Q: What does r2SCAN+rVV10 give for MnZrN [P4/nmm, tetragonal]?
A: The density is 6.93 g/cm³, the cohesive energy is 6.03 eV/atom and the states at Fermi level is 0.497 per eV per atom.